DFT results

- ordered Sr$_{2}$Ir$_{2}$GaSi$_{0.5}$Ge$_{0.5}$ (I4mm, tetragonal), uniaxial strain ε = +1.2% along [100]: DFT (r2SCAN) volume 23.4 Å³ per atom
- Ni$_{5}$Ba$_{6}$O$_{15}$ (R32, rhombohedral), ε$_{biax}$ = +2% in the (10$\bar{1}$0) plane: DFT (r2SCAN) volume 14.3 Å³ per atom
- CuCsF$_{6}$ (R$\bar{3}$, rhombohedral): PET-MAD-S 1.6 (machine-learned potential) volume 16.7 Å³ per atom
- Sc$_{2}$MgN (P6$_{3}$/mmc, hexagonal): DFT (PBEsol) volume 17.5 Å³ per atom